Task: estimate the DFT-r2SCAN result for Al₂ScGe₂ (P3̄m1) (remark: metallic, and in good metals electrons carry most of the heat).
Answer: bulk over shear modulus 2.10, longitudinal sound speed 5.61 km/s, transverse sound speed 3.02 km/s, mean sound speed 3.38 km/s, Debye temperature 376 K and minimum lattice thermal conductivity 0.91 W/(m K)

Task: estimate the r2SCAN+rVV10 result for Bi₂Pd₃Sr₂ (C2/m).
Answer: unscreened plasma energy of free electrons 3.63 eV, least unscreened plasma energy over polarisations 2.26 eV, lowest plasmon 11.25 eV, plasmonic quality −ε1/ε2 at 633 nm 0.04, sunlight absorbed by an opaque piece 48 % and daylight through a 10 nm film 34 %

Q: What does r2SCAN+U give for CrCoCuO₄ (P4₁22)?
A: The electron density of states mass is 5.0 m_e, the effective density of conduction states at 300 K is 2.8e+20 per cm³, the distance to the next conduction band of its spin is 0.05 eV, the distance to the conduction bottom of the other spin is 1.90 eV, the hole mass is 5.2 m_e and the hole density of states mass is 8.9 m_e.

Task: estimate the DFT-r2SCAN result for RuNiSrAs₂ (I4̄m2).
Answer: states at the Fermi level per eV per atom of its element (Sr 4d) 0.46, states at the Fermi level per eV per atom of its element (Ni 3d) 0.65, states at the Fermi level per eV per atom of its element (Ru 4d) 1.04, states at the Fermi level per eV per atom of its element (As 4s) 0.025 and states at the Fermi level per eV per atom of its element (As 4p) 0.38

Task: estimate the DFT-r2SCAN result for DyPtGa (Pnma).
Answer: elastic constant (C44) 58.5 GPa, elastic constant (C55) 16.0 GPa and elastic constant (C66) 28.8 GPa

Task: estimate the DFT-r2SCAN result for Ba2BiSbO6 (C2/m).
Answer: mean electron mass 0.36 electron masses

Task: estimate the r2SCAN+rVV10 result for Ni₂LaCa₃ (C2/m).
Answer: plasma frequency 2.07 eV, rms Fermi velocity 2.35 ×10⁵ m/s, resistivity times mean free path 30.1 ×10⁻¹⁶ Ω m², lowest plasma frequency 1.86 eV, highest plasma frequency 2.20 eV and resistivity times mean free path along best axis 27.2 ×10⁻¹⁶ Ω m²

Task: estimate the DFT-r2SCAN result for AuPdNi₂Sc₄ (R3̄m).
Answer: permittivity at 633 nm (ε1) -1.6 and permittivity at 633 nm (ε2) 7.9

Task: estimate the DFT-r2SCAN result for Am₂PbO₂ (I4/mmm).
Answer: energy of formation -2.31 eV per atom

Q: What does r2SCAN+rVV10 give for MgSrRaSb₂ (Cmc2₁)?
A: The mean Bader charge (Ra) is 1.36 e, the mean Bader charge (Sr) is 1.37 e, the mean Bader charge (Mg) is 1.50 e and the mean Bader charge (Sb) is -2.11 e.

Q: What does r2SCAN+U give for Cr₄FeMgO₈ (Cm)?
A: The electron density of states mass is 0.99 m_e, the effective density of conduction states at 300 K is 2.5e+19 per cm³, the distance to the next conduction band of its spin is 0.10 eV, the distance to the conduction bottom of the other spin is 0.24 eV, the hole mass is 11 m_e and the hole density of states mass is 9.6 m_e.

Task: estimate the DFT-r2SCAN result for ScPt2In7 (I4/mmm).
Answer: plasma frequency 4.90 eV, rms Fermi velocity 8.41 ×10⁵ m/s, resistivity times mean free path 18.9 ×10⁻¹⁶ Ω m², lowest plasma frequency 3.85 eV, highest plasma frequency 5.35 eV and resistivity times mean free path along best axis 16.1 ×10⁻¹⁶ Ω m²

Task: estimate the r2SCAN+rVV10 shifted to the HSE06 gap result for Cm2Se2S (Cmcm).
Answer: refractive index at 589 nm (along a) 3.44, refractive index at 589 nm (along b) 3.08 and refractive index at 589 nm (along c) 3.14

Q: What does DFT-r2SCAN give for Na₃PS₄ (I4̄3m)?
A: The electron density of states mass is 0.62 m_e, the effective density of conduction states at 300 K is 1.2e+19 per cm³, the distance to the next conduction band is 1.90 eV, the hole mass is 1.3 m_e, the hole density of states mass is 2.7 m_e and the effective density of valence states at 300 K is 1.1e+20 per cm³.

Task: estimate the DFT-r2SCAN result for La₃Sb₅O₁₂ (I4̄3m).
Answer: shear modulus 38.3 GPa, Young's modulus 94.1 GPa, Poisson ratio 0.23, density 5.77 g/cm³, hydrostatic bulk modulus 57.8 GPa and universal anisotropy index 0.02

Q: What does r2SCAN+U shifted to the HSE06 gap give for FeNdO₃ (Pnma)?
A: The refractive index at 589 nm (along a) is 2.31, the refractive index at 589 nm (along b) is 2.27 and the refractive index at 589 nm (along c) is 2.31.